formula, space group, case, theory, remark, isotropic ⁴³Ca hyperfine coupling a [MHz], anisotropic ⁴³Ca hyperfine constant b (A∥ = a + 2b) [MHz]
corundum (Al₂O₃), -, "calcium-hafnium pair (Ca_{Al}–Hf_{Al}), charge +1, spin 1/2, about C1 symmetry, nucleus: Ca with 6 O at 2.06 to 2.41 Å, part of the defect, 4.07 Å from the atom with the most spin", DD-PBE0 on HSE06 geometries, the isotropic part lacks core polarization, -13.2, -3.54
monoclinic HfO2, P21/c, "Ca on Hf's site next to Si on Hf's site, charge -1, spin 1/2, about C1 symmetry, nucleus: Ca with 7 O at 2.19 to 2.78 Å, part of the defect, 2.78 Å from the atom with the most spin", hybrid DFT (HSE06), this charge is never the stable one; the isotropic part lacks core polarization, -1.44, -0.44
wurtzite GaN, P6₃mc, "calcium-manganese pair (Ca_{Ga}–Mn_{Ga}), charge +1, spin 1, about Cs symmetry, nucleus: Ca with 4 N at 2.21 to 2.29 Å, part of the defect, 3.18 Å from the atom with the most spin", PBEsol on HSE06 geometries, the isotropic part lacks core polarization, -1.55, -0.21